Calculated properties

4H-silicon carbide, point defect Os_Si, 4H polytype, charge -1, spin 1/2, on the hexagonal site of Si, about Cs symmetry, nucleus: Si with 4 C at 1.85 to 1.90 Å, 3.09 Å from the atom with the most spin, mean of 2 alike / DD-PBE0 on HSE06 geometries (remark: the isotropic part lacks core polarization) / isotropic ²⁹Si hyperfine coupling a -19.2 MHz / axial ²⁹Si hyperfine coupling b (A∥ = a + 2b) -1.40 MHz
vanadium aluminum carbide (P63/mmc, hexagonal), point defect Ta_Al / PBEsol on r²SCAN geometries (remark: not checked against measurements) / solution energy (against bulk Ta and bulk Al) 1.03 eV
the gas-phase protolysis Si(CH3)4 + CH3OH → Si(CH3)3(OCH3) + CH4 / CCSD(T)//ωB97X-D3(BJ) (remark: the same calculation in ωB97M-V missed its lab check on activation energies) / activation enthalpy at 298 K (from separated reactants, singlet path) 189.3 kJ/mol
amorphous In-Ga-Zn-O (In:Ga:Zn = 5:1:3), In atom (bonded to 6 O; 3.00 Å from the defect) at an O vacancy holding one H (charge -1; as H on metal; the missing O was bonded to 1 In, 1 Ga and 1 Zn; nearest metals Zn at 1.5 Å, In at 2.1 Å, Ga at 2.5 Å, Zn at 3.3 Å and Zn at 3.4 Å) / r2SCAN meta-GGA (remark: not checked against measurements; a learned potential made the glass; it may ionize in a larger cell; metals trap two of the electrons, and in HSE06 such forms are almost never as stable as charge +1; without the cell's charged background, about 0.2 eV higher per unit of positive charge; with the core hole its sign may differ) / initial-state In 1s binding-energy shift (relative to its element's mean in the defect-free film) -0.23 eV / initial-state In 1s binding-energy shift (relative to the same atom without the defect) 0.02 eV
amorphous InZnO_x (In/Zn = 5/1), In atom (bonded to 6 O; to 7 O without the defect; 3.42 Å from the defect) at an O vacancy holding one H (charge +1; as H on metal; the missing O was bonded to 3 In and 1 Zn; nearest metals In at 1.8 Å, In at 2.0 Å, Zn at 2.2 Å, In at 2.4 Å and In at 3.4 Å) / r2SCAN meta-GGA (remark: such values missed their lab check, which had only other elements; a learned potential made the glass; includes a lasting rearrangement of the glass) / quadrupole coupling C_Q of ¹¹⁵In -143 MHz / field-gradient asymmetry η 0.75
the reaction SiCl4* → SiCl3* + Cl* on Si-terminated tetragonal WSi2(112) precovered with 7.2 N per nm², 1.24 nm² cell / RPBE//rev-vdW-DF2 (remark: the surface itself rearranges; the barrier may be too high, as the path starts above the reactants' lowest state; the saddle has no imaginary mode on a rigid slab; the layer rearranges into a higher form than its reference, and a lower one may exist; the reactant is unbound in this method, so this means little) / activation barrier from the adsorbed reactant 1.68 eV
pristine Au(111), ordered monolayer of the amine C18H39N (R-NH2 → RNH2*, R = octadecyl), surface density 3.92 molecules per nm², 2 in each cell / optB88-vdW on rev-vdW-DF2 geometries (remark: not checked against measurements; noisy by about 0.05 eV; without the herringbone reconstruction) / work function of the uncoated surface 5.51 eV
H2F3⁻-induced splitting of the Si–N bond of the water-solvated silicon nitride cluster Si(NH2)2(OH)-N(SiH3)2, 1 M etchant, 3 more waters treated explicitly, associative channel, distinct from the lowest-lying path found / r²SCAN-D4/SMD//B3LYP-D4 (remark: this method missed its lab check; the vibrations don't confirm a saddle; ωB97M-V's Si-N barriers are far below those from measured etch rates) / Gibbs energy barrier at 25 °C (largest rise from the reactants or any minimum reached first) 74.7 kJ/mol
V_O near the HfO2/Ge(001) interface, 0.2 Å into the amorphous HfO2 from interface 2, the lower (001) face of Ge against HfO2, at a site bonded to 2 Ge + 1 Hf / r2SCAN meta-GGA (remark: one site in one model; one charge is only metastable; includes a wider rearrangement of the stack; the carrier is trapped on other atoms nearby; the same calculation in HSE06 missed its lab check) / transition level above valence band of Ge (+1/0) -0.79 eV
zinc blende gallium(III) arsenide, Be_Ga-V_As, μ_tot(q = +2) = 0 μB, μ_tot(q = +1) = 1 μB / HSE06 hybrid DFT (remark: one charge is never the lowest (negative U); such energies were too low in their lab check) / vertical emission energy if radiative (electron capture at charge +2) 0.46 eV / vertical photoionization energy (electron release from charge +1) 1.32 eV / vertical photoionization energy (hole release from charge +2) 0.89 eV
bare In0.5Ga0.5As(110), etch step COF2(g) → COF (on 1 As) + F (on 1 In) (COF2 breaking its C-F bond), 1.46 nm² cell / r²SCAN+rVV10 (remark: the alloy is an ordered stand-in; the path starts from an adduct; the saddle covers only a later part of the step) / zero-point correction to the activation barrier (from the adsorbed state) -0.03 eV
CH2C(C)NH2 adsorbed on the Co/Si-terminated CoSi2(110) surface / optB88-vdW//rev-vdW-DF2 (remark: the same calculation in rev-vdW-DF2 missed its lab check) / formation energy (against CH4(g), NH3(g) and H2(g)) 3.44 eV
monoclinic hafnium dioxide, W_Hf-Y_Hf, charge 0, spin 1/2, about C1 symmetry, nucleus: W with 7 O at 1.92 to 2.22 Å, part of the defect and with the most spin / HSE06 hybrid DFT (remark: transition-metal guests' couplings missed their lab check; much of the isotropic part may be the PAW potential's error; the PAW potential made test molecules' isotropic parts too large; the orbital term is left out, and may be large; the isotropic part lacks core polarization; in a test radical the isotropic part was over 25% off the all-electron value) / isotropic ¹⁸³W hyperfine coupling a -175 MHz
YAG (yttrium aluminum garnet) (Ia-3d, cubic), point defect Ba_Y / DD-RSH-CAM (remark: a lower state may be missing; this method missed its lab check on levels) / zero phonon line (electron capture at charge 0) 5.74 eV / relaxation energy (electron capture at charge 0) 1.35 eV / mean phonon energy (electron capture at charge 0) 67 meV / lower bound on the Huang Rhys factor (electron capture at charge 0) 20.3 / classical barrier to nonradiative capture (electron capture at charge 0) 3.55 eV / emission peak if radiative (electron capture at charge 0) 4.39 eV
amorphous In-Ga-Zn-O (In:Ga:Zn = 3:1:1), Ga atom (bonded to 5 O at 1.85 to 2.01 Å), quenched sample no. 8, free of defects / r²SCAN with semicore states (remark: such values missed their lab check; a learned potential made the glass; the sign means little, as η is near 1) / quadrupole coupling C_Q of ⁷¹Ga 24.1 MHz
amorphous In-Ga-Zn-O (In:Ga:Zn = 2:1:3), metal with a share of the trapped electrons at an O vacancy holding one H (charge -1; with two electrons trapped on metals) / r2SCAN meta-GGA (remark: such values missed their lab check; a learned potential made the glass; most sites may ionize in a larger cell; some sites include a lasting rearrangement of the glass; most sites are probably less stable than at charge +1) / size of the quadrupole coupling C_Q of ⁷¹Ga (mean over 6 sites where that is Ga) 18.7 MHz / size of the quadrupole coupling C_Q of ⁷¹Ga (lowest of 6 sites where that is Ga) 14.9 MHz / size of the quadrupole coupling C_Q of ⁷¹Ga (highest of 6 sites where that is Ga) 25.6 MHz / scatter (1σ) of the size of the quadrupole coupling C_Q of ⁷¹Ga (over 6 sites where that is Ga) 4.2 MHz